When Mg2ZnAl [P1] is calculated with MACE-MPA-0 (machine-learned potential), the formation energy from the elements is -0.05 eV/atom.
We ran PET-MAD-S 1.6 (machine-learned potential) on Si5Ge2Sn3 [Imm2] and found that its formation energy from the elements is 0.11 eV/atom.
When FeIrPdGa [No. 216] is calculated with r²SCAN+rVV10, the formation energy from the elements is -0.35 eV/atom.
We ran mBEEF on Ta2Rh2In [I4/mmm] (remark: doubtful: it includes the strain energy of another functional's geometry) and found that its formation energy from the elements is -0.46 eV/atom.
When Nb3Ru5Ir4 [Pmmm] is calculated with r²SCAN+rVV10, the formation energy from the elements is -0.42 eV/atom.
We ran MS2 on Al6NPAs4 [Pm] (remark: doubtful: it includes the strain energy of another functional's geometry) and found that its formation energy from the elements is -0.63 eV/atom.
When NiCuAl4 [No. 156] is calculated with r²SCAN, the formation energy from the elements is -0.19 eV/atom.
When ordered Hf0.5Ti0.5S0.5SeTe0.5 [No. 6] is calculated with r²SCAN+D3(BJ), the formation energy from the elements is -1.37 eV/atom.
We ran WC on In2Ga2Al3Sb7 [No. 160] and found that its formation energy from the elements is -0.10 eV/atom.
When ordered Ba0.25Ca0.75Se [No. 139] is calculated with PBEsol+D3 (remark: doubtful: it includes the strain energy of another functional's geometry), the formation energy from the elements is -2.12 eV/atom.
When Au3Cu [No. 194] is calculated with LAK (remark: doubtful: it includes the strain energy of another functional's geometry), the formation energy from the elements is 0.04 eV/atom. When Au3Cu (phase not stated) is measured, the formation enthalpy is -16.1 kJ/mol (298 K).
We ran GGA-PBEsol on BaMgAu [P4/nmm] and found that its formation energy from the elements is -0.54 eV/atom.
We ran SevenNet-0 (machine-learned potential) on Mn3SnGe2 [No. 191] and found that its formation energy from the elements is -0.12 eV/atom.
When Sc5Sb4Se [Immm] is calculated with GGA-PBEsol, the formation energy from the elements is -1.12 eV/atom.
We ran LAK on FrCsPtH2 [P4/nmm] (remark: doubtful: it includes the strain energy of another functional's geometry) and found that its formation energy from the elements is -0.48 eV/atom.
When La2Y2Ge2O [No. 139] is calculated with GGA-PBEsol, the formation energy from the elements is -1.47 eV/atom.
We ran MACE-MPA-0 (machine-learned potential) on V2FeNi5 [No. 65] and found that its formation energy from the elements is -0.20 eV/atom.
We ran MACE-MPA-0 (machine-learned potential) on Ti3Si [No. 225] and found that its formation energy from the elements is -0.34 eV/atom.
When K2SnBr6 [I4/m] is calculated with LDA, the formation energy from the elements is -1.49 eV/atom. As measured, K2SnBr6 (phase not stated) has a formation enthalpy of -1218 kJ/mol (298 K).
We ran MACE-MPA-0 (machine-learned potential) on Cd2HgO3 [No. 44] and found that its formation energy from the elements is -0.86 eV/atom.
We ran RPA@r²SCAN on V2In [Cmcm] (remark: doubtful: the cells may differ in a second way, such as a distortion that only some of them made, so their differences needn't come from the stated change) and found that its formation energy from the elements is 0.06 eV/atom.
When In3GaAs3Bi [Cm] is calculated with GGA-PBEsol, the formation energy from the elements is -0.10 eV/atom.
When TiNb2CrN4 [No. 160] is calculated with LDA (remark: doubtful: it includes the strain energy of another functional's geometry), the formation energy from the elements is -1.67 eV/atom.
We ran TM on Co2Ag3Cu2 [No. 12] (remark: doubtful: it includes the strain energy of another functional's geometry) and found that its formation energy from the elements is 0.29 eV/atom.
When Zr6FeIn5 [No. 71] is calculated with PET-OMat-S (machine-learned potential), the formation energy from the elements is -0.24 eV/atom.
When La2ZnPtO6 [C2/m] is calculated with HSE, the formation energy from the elements is -2.34 eV/atom.
We ran PET-OMAD-S (machine-learned potential) on Hf2MoAs6 [No. 21] and found that its formation energy from the elements is -0.40 eV/atom.
We ran GGA-PBEsol on bismuth niobate (BiNbO4) [No. 36] and found that its formation energy from the elements is -2.21 eV/atom.
We ran r²SCAN on TaRuCoAl [Pmmm] and found that its formation energy from the elements is -0.51 eV/atom.
When Li2MgCl4 [No. 65] is calculated with HSE, the formation energy from the elements is -1.96 eV/atom.
When Y5AgSe8 [I-4] is calculated with GGA-PBEsol, the formation energy from the elements is -1.69 eV/atom.
We ran LDA on Sr2AgAuO4 [No. 12] and found that its formation energy from the elements is -1.95 eV/atom.